Ba<sub>2</sub>GeSe<sub>2</sub>S<sub>2</sub> (Ama2, no. 40) was studied in TASK, where its computed bandgap equals 3.2 eV.
Sc2Pd3Ga (P-3m1) was studied in DFT (r2SCAN), where its current spin polarisation (positive for majority spin) equals 0.00 %, its minimum plasma frequency over all directions equals 4.12 eV, its max. eigenvalue of the ω<sub>p</sub> tensor equals 4.55 eV, its resistivity × mean free path (ρλ) equals 13.2 10⁻¹⁶ Ω m², its resistivity × electron MFP, best axis equals 11.9 10⁻¹⁶ Ω m² and its resistivity–mean free path product along the least favorable axis equals 13.9 10⁻¹⁶ Ω m².
PdCr<sub>2</sub>O<sub>6</sub> (P4<sub>2</sub>/mnm, no. 136) was studied in r²SCAN+U, where its crystal density equals 5.75 g/cm³, its ΔE vs. competing phases equals 14 meV atom⁻¹ and its D(E<sub>F</sub>) equals 0.20 per eV per atom.
La<sub>4</sub>Cu<sub>3</sub>MoO<sub>12</sub> (P2<sub>1</sub>/m, no. 11) was studied in r²SCAN+U, where its shear modulus equals 45 GPa and its Young's modulus of elasticity equals 120 GPa.
Within hybrid DFT (HSE06), La<sub>5</sub>AlSi<sub>2</sub>O<sub>13</sub> (Pm, no. 6) is found to have a computed bandgap of 6.1 eV.
AuSbSe (Pca2<sub>1</sub>, no. 29) was studied in r²SCAN+rVV10, where its K<sub>0</sub> equals 38 GPa.
BiMg<sub>2</sub>O<sub>2</sub>(PO<sub>4</sub>) (Pnma, no. 62) was studied in DFT (r2SCAN), where its static dielectric constant ε<sub>0</sub> equals 12.
Mg<sub>2</sub>VWO<sub>6</sub> (P1, no. 1) was studied in HSE06, on the structure from r²SCAN+U+rVV10, of the electrons alone, at long wavelengths, where its double refraction equals 0.269 and its refractive index n equals 2.280.